formula, space group, system, functional, remark, result
HfZrO4, Pc, "Ta_{Hf}-Sr_{Hf} complex, polar orthorhombic phase, Hf and Zr in alternate (001) planes, charge 0, spin 1/2, about C1 symmetry, nucleus: O with 1 Hf at 2.08 Å, 1 O at 2.08 Å, 1 Zr at 2.10 Å and 1 Sr at 2.33 Å, with the most spin", PBEsol on HSE06 geometries, this charge is never the stable one, ¹⁷O Fermi contact term -36.3 MHz; anisotropic ¹⁷O hyperfine coupling constant b (A∥ = a + 2b) -78.5 MHz; ¹⁷O nuclear quadrupole coupling e²Qq/h -7.61 MHz; spin density integrated over the atom's Voronoi cell 0.499 electrons
outward migration of oxygen at the Si-terminated (112) face of tetragonal WSi2, -, "the most weakly bound atom of an adsorbed layer of 4.8 O atoms/nm² (4 per cell), with the others left on the surface, from its most stable site up to 2.15 Å deep to that on the surface", rev-vdW-DF2, "not checked against measurements; a lower route may have been missed; the saddle leads to a state with another adatom moved; not the effective barrier, as the route passes a lower minimum that would trap the atom", "transition-state energy relative to the initial state, excluding zero-point energy 0.25 eV"
a 6-atom Mn cluster on bare MgO(100), -, lowest heaped or upright form, r2SCAN+rVV10, -, minimum intra-cluster Mn-Mn bond length 2.53 angstrom; shortest interatomic distance to O in the surface 2.02 angstrom; net Bader charge of the cluster -0.14 e; Hirshfeld net spin population N↑ − N↓ of the cluster 0.6 μB; cluster–substrate binding energy excluding the relaxation of the detached cluster (positive = bound) 3.99 eV
the gas-phase protolysis NbBr5 + HN(CH3)2 → Nb(N(CH3)2)Br4 + HBr, -, -, ωB97X-D3(BJ), -, ΔS of reaction at 1 bar and 298 K -7.3 J/(mol K); ΔZPE_rxn -13.2 kJ/mol
"bare NiSi(010), in the setting Pnma, whose b is the shortest axis", -, "surface Si atom (bonded to 4 Ni, and to F of the adsorbate; 0.1 Å below the adsorbate-free surface's top heavy atom) beside intact adsorbed TaF5, coverage 0.89 per nm²", r2SCAN ΔSCF on r2SCAN+rVV10 geometries, "its lab check passed, but had no case like this; the thin slab distorts; the surface is metastable, as it has a lower form; partly dissociated, with a bond stretched by over 18%; at best metastable, as a reacted form is lower", "EB(Si 2p3/2) (EF = 0, calibrated to one experimental line) 100.58 eV; silicon 2p3/2 core-electron binding energy shift (ΔCEBE) from the same level in the substrate 1.02 eV; initial-state contribution to the Si 2p3/2 core-level shift relative to the substrate peak 0.83 eV; Si 2p3/2 XPS shift due to final-state effects, measured from the substrate's own peak 0.19 eV"
gaseous ZnCl(hfac), -, name: chloro(hexafluoroacetylacetonato)zinc, binary-encounter-Bethe (BEB) theory on G0W0 levels//ωB97X-D3(BJ), not checked against measurements, electron collisional ionisation rate coefficient in a Maxwellian plasma with kT_e = 2 eV 2.1e-16 m³/s; electron collisional ionisation rate coefficient in a Maxwellian plasma with kT_e = 3 eV 2.1e-15 m³/s; electron collisional ionisation rate coefficient in a Maxwellian plasma with kT_e = 5 eV 1.7e-14 m³/s; electron collisional ionisation rate coefficient in a Maxwellian plasma with kT_e = 10 eV 1.1e-13 m³/s
"indium zinc oxide (amorphous, 1 In per 2 Zn)", -, "O atom (neighbours Zn at 1.98 Å (which has 4 O), Zn at 2.05 Å (4 O), Zn at 2.09 Å (5 O), In at 2.33 Å (5 O)), defect-free, quenched sample 5, 1 eV broadening, energy scale calibrated to ZnO's measured peak", r2SCAN with half a core hole, not checked against measurements; a learned potential made the glass, maximum cross-section σ_max of the 1st of 2 O K-edge absorption peaks 0.96 Mb; X-ray absorption cross-section σ at the 2nd of 2 O K-edge peaks 1.06 Mb
fluorine-passivated Si(100)-2×1 surface with a single F on every dimer atom, -, "C atom (in C5H2F6O2; bonded to O and 2 C) of reacted hexafluoroacetylacetone (enol) (inserted into a surface Si-Si bond), coverage 0.85 per nm²", HSE06 ΔSCF on r2SCAN+rVV10 geometries, not checked against measurements; other products may be lower, "C 1s core-electron binding energy (CEBE) shift relative to C attached to O and 2 C in hexafluoroacetylacetone vapor, with heavy neighbors 1.23, 1.43 and 1.54 Å away -2.08 eV"
cubic ZrC, Fm-3m, Cd_{i} center, RPBE on r2SCAN geometries, not checked against measurements; it pushes an atom of C off its site, "dissolution energy of Cd, referenced to bulk Cd 7.74 eV"
TaC, Fm-3m, "interstitial P, most stable site, P takes a site of C and pushes that atom out, P next to 1 C, host C displaced off the lattice sites, P taken from PH3 with release of H2", PBEsol on rescaled r2SCAN geometries, "not checked against measurements; the small cell strains the interstitial, raising its energy", solution energy without ZPE correction 6.90 eV; energy of solution corrected for zero-point vibrations using r2SCAN frequencies 6.75 eV
A-La2O3, -, "O_{i}-Y_{La} complex, charge -1, spin 1/2, about Cs symmetry", HSE06, this charge is never the stable one, sum of La atomic spin populations -0.02 electrons; sum of O atomic spin populations 1.01 electrons; sum of Y atomic spin populations 0.00 electrons
extra W atom in phosphosilicate glass with one P to eight Si, -, mean over cells' lowest sites, DD-PBE0 on r2SCAN geometries, not checked against measurements; the glass is a bond-switching model, donor level (+1/0) above Ev 4.62 eV